Crystal & Symmetry & System & Theory & Remark & Result \\
\hline
vacuum-separated Hf$_{0.5}$Zr$_{0.5}$O$_2$ (-101) slab containing 8 cation layers and constructed from the monoclinic structure (space group P21/c) & - & Hf and Zr in alternate planes, at +3% biaxial strain, bare & r²SCAN+rVV10 & not checked against measurements & mean cation Bader charge in cation layer 1 (counted from the surface, mean of both faces) 2.59 e; mean cation Bader charge in cation layer 2 (counted from the surface, mean of both faces) 2.65 e; mean cation Bader charge in cation layer 3 (counted from the surface, mean of both faces) 2.66 e; mean cation Bader charge in cation layer 4 (counted from the surface, mean of both faces) 2.67 e \\
hexagonal gallium nitride (GaN) & P6$_3$mc, #186 & intrinsic I$_2$ fault on the (0001) plane & r²SCAN with an RPA correction & the same calculation in r2SCAN missed its lab check & fault energy 65.9 mJ/m² \\
Cu monomer at an A step, the kind with square microfacets, on Cu(111) & - & - & DFT-PBEsol & the same calculation in r2SCAN+rVV10 missed its lab check on metal adatoms & adsorption energy at the step's foot, from the free atom (negative if bound) -3.775 eV \\
ZrO$_2$:(Al,Ta) in the polar Pca2₁ phase, on 6.25% and 6.25% of cation sites respectively & - & stress-free, one quasi-random Zr28Al2Ta2O64 cell, single domain, axis 1 the long one and 3 along the polarization as counted from fluorite & r²SCAN+rVV10 & not checked against measurements & elastic constant C44 82 GPa; elastic constant C55 73 GPa; elastic constant C66 112 GPa \\